Calculated properties

When NbSi6C7 in R3m is calculated with DFT-PBE, the mean atomic volume is 11.0 Å³ per atom.

When Ca2Cu6P5 in I4/mmm ((001) biaxial strain, ε = +1%) is calculated with PET-OMat-S (machine-learned potential), the mean atomic volume is 15.4 Å³ per atom.